First-principles data

1. AuBaTeF (space group Cmme, orthorhombic): r2SCAN+rVV10 density 7.72 g/cc, formation energy ΔE_cp relative to the most competing phases 14 meV per atom, cohesive energy of the solid 4.49 eV/atom
2. PbCaBa (space group P4/nmm, tetragonal): r2SCAN density 5.35 g/cc, formation energy ΔE_cp relative to the most competing phases 9 meV per atom, cohesive energy of the solid 3.09 eV/atom
3. SnK2O2 (space group Pbcn, orthorhombic): r2SCAN density 3.47 g/cc, formation energy ΔE_cp relative to the most competing phases 15 meV per atom, cohesive energy of the solid 3.67 eV/atom
4. M-TaYO4: r2SCAN+rVV10 density 7.61 g/cc, formation energy ΔE_cp relative to the most competing phases -68 meV per atom, cohesive energy of the solid 7.63 eV/atom [measured: TaYO4 (phase not stated): density = 7.5 g/cm³ (Nb-activated phosphor)]
5. OsSeS (space group Pmn21, orthorhombic): r2SCAN density 9.79 g/cc, formation energy ΔE_cp relative to the most competing phases 40 meV per atom, cohesive energy of the solid 4.88 eV/atom
6. L12 InZr3: r2SCAN density 7.25 g/cc, formation energy ΔE_cp relative to the most competing phases -43 meV per atom, cohesive energy of the solid 5.17 eV/atom, DOS at E_F 0.70 per eV per atom
7. TlSnF3 (space group P4/nmm): r2SCAN+rVV10 density 6.77 g/cc, formation energy ΔE_cp relative to the most competing phases 12 meV per atom, cohesive energy of the solid 3.94 eV/atom
8. Ta3MgH8 (space group Pm-3m, cubic): r2SCAN density 10.26 g/cc, formation energy ΔE_cp relative to the most competing phases 107 meV per atom, cohesive energy of the solid 3.77 eV/atom, DOS at E_F 0.52 per eV per atom
9. Rb2SrC2O6 (space group R-3m, rhombohedral): r2SCAN density 3.61 g/cc, formation energy ΔE_cp relative to the most competing phases 5 meV per atom, cohesive energy of the solid 5.38 eV/atom
10. YAuSe2 (space group R-3m): r2SCAN+rVV10 density 6.19 g/cc, formation energy ΔE_cp relative to the most competing phases 140 meV per atom, cohesive energy of the solid 4.65 eV/atom
11. Li2PtSi2 (space group I41/amd): r2SCAN density 6.09 g/cc, formation energy ΔE_cp relative to the most competing phases 56 meV per atom, cohesive energy of the solid 4.18 eV/atom, DOS at E_F 0.28 per eV per atom
12. Al5Ti2Li (space group P4/mmm, tetragonal): r2SCAN density 3.21 g/cc, DOS at E_F 0.306 per eV per atom
13. SnLaNaI3Br3 (space group P3, trigonal): PBE density 4.13 g/cc, formation energy ΔE_cp relative to the most competing phases 65 meV per atom, cohesive energy of the solid 3.14 eV/atom
14. Nb5Si3C (space group P63/mcm): r2SCAN density 7.04 g/cc, formation energy ΔE_cp relative to the most competing phases 0 meV per atom, cohesive energy of the solid 6.70 eV/atom, DOS at E_F 0.48 per eV per atom
15. Cr2NiSe2S2 (space group C2/m, monoclinic): r2SCAN density 5.14 g/cc, cohesive energy of the solid 4.02 eV/atom
16. NaBa2Pt (space group R-3m): r2SCAN density 4.42 g/cc, formation energy ΔE_cp relative to the most competing phases 32 meV per atom, cohesive energy of the solid 3.22 eV/atom, DOS at E_F 0.60 per eV per atom